Computed values

1. Co diffusion along the Σ5 (210)[001] symmetric tilt grain boundary in fcc Cu: PBEsol (remark: the same calculation in r2SCAN missed its lab check) Co_Cu–V_Cu pair migration barrier along [001] 0.38 eV, Co_Cu–V_Cu pair migration barrier along [12̄0] 0.38 eV, Em of the Co interstitial/interstitialcy along [001] 0.60 eV, Em of the Co interstitial/interstitialcy along [12̄0] 0.93 eV